Crystal	System	Method	Remark	E$_{ads}$ of the molecule (negative = bound) [eV]
pristine C54-TiSi$_2$(001)	acetic acid adsorbed, 1.57 nm² periodic slab model	rev-vdW-DF2//r2SCAN+rVV10	not checked against measurements; includes a rearrangement of the surface; the slab has a lower form	-2.06
bare (0001) face of ruthenium	HfCl4 adsorbed on a full inhibitor layer of benzaldehyde (bound by benzaldehyde → C7H5O* + ½ H2; 2.5 per nm²), less one molecule per cell,, 1.57 nm² periodic slab model	r2SCAN+rVV10	not checked against measurements	-1.63
amorphous SiO2 with 4.1 OH per nm²	tricarbonyl(1,3-cyclohexadiene)ruthenium adsorbed, 1.45 nm² cell	optB88-vdW//r2SCAN+rVV10	not checked against measurements; one patch of a glass that a learned potential made; the slab has a lower form	-1.17
β-Si$_3$N$_4$(0001) surface with 6.0 Cl atoms and 6.0 NH groups per nm²	aniline adsorbed, 1.50 nm² periodic slab model	HSE06-D3(BJ)//r2SCAN+rVV10	not checked against measurements	-0.46
bare Mo(110)	MoO2Cl2 adsorbed on a full inhibitor layer of acetic acid (bound by AcOH → C2H3O* + O* + ½ H2; 3.9 per nm²), 1.54 nm² cell	optB88-vdW//r2SCAN+rVV10	not checked against measurements	-1.89
OH-terminated amorphous Al$_2$O$_3$ (7.2 OH nm⁻²)	2,2,6,6-tetramethyl-3,5-heptanedione (enol) adsorbed, 2.22 nm² periodic slab model	r2SCAN+rVV10	not checked against measurements; one patch of a glass that a learned potential made; the slab has a lower form	-1.47
bare Cu(111)	tetrakis(dimethylamido)zirconium adsorbed on a full inhibitor layer of acetic acid (bound by AcOH → C2H3O2* + ½ H2; 6.7 per nm²), less one molecule per cell,, 1.48 nm² cell	r2SCAN+rVV10	not checked against measurements	-0.91
bare (110) face of tungsten	HfCl4 adsorbed on a full inhibitor layer of benzotriazole (bound by benzotriazole → C6H5N3*; 2.0 per nm²), 1.48 nm² periodic slab model	r2SCAN+rVV10	not checked against measurements	-1.43
H-capped silicon (100)-(2×1) surface, one H on each atom of the dimers	acetic acid adsorbed, 1.18 nm² periodic slab model	optB88-vdW//r2SCAN+rVV10	not checked against measurements	-0.42